PaC (P63/mmc); r2SCAN+rVV10; formation energy from the elements: -0.18 eV/atom